Calculated properties

Calculations on K2TiN2 (space group P-3m1) ((0001) in-plane biaxial strain of +1.2%) with HSE yield a mean density of states in a window of roughly ±0.2 eV centred on E_F of 0.359 states/eV per atom, a strain energy E_s of 3.121 meV/atom and a mean in-plane stress σ_∥ (positive = tensile) of 2.251 GPa.